Computed values

| Compound | Symmetry | System | Method | Remark | Result |
|---|---|---|---|---|---|
| MgRuIn | Pmmm | - | HISS | - | calculated band gap 0.0 eV |
| Ba2InPO6 | Fm-3m | in the unit cell of Ba2InSbO6 | r2SCAN | - | lowest Γ-point phonon frequency excluding acoustic modes (imaginary reported as negative) -245.6 1/cm |
| Mg2CdHgZnS5 | Cm | - | BLYP+D3(BJ) | doubtful | directionally averaged hole effective mass (harmonic mean) 0.511 m0 |
| Ti2MoNi | Fm-3m | - | LDA | - | density of states within about 0.2 eV of the Fermi energy 0.536 states/eV per atom; average band velocity magnitude at EF 3.540 10⁵ m/s |
| Ga7NSb6 | I-4m2 | - | r²SCAN+SOC | - | density of states within about 0.4 eV of the Fermi energy 0.098 states/eV per atom |
| CaCu2In | Pmma | - | r2SCAN | - | heat of formation -0.3 eV/atom |
| TbRu2B2 | I4/mmm | - | HSE12 | - | calculated band gap 0.0 eV |
| Ir5Ru3 | P4/mmm | - | PBEsol | without LO-TO splitting | highest optical phonon frequency at Γ 243 1/cm |